First-principles data

Calculations on monoclinic Zr7P4 [C2/m, monoclinic] with rev-vdW-DF2 yield a minimum P-Zr distance of 2.582 angstrom and a shortest Zr-Zr interatomic distance of 3.020 angstrom.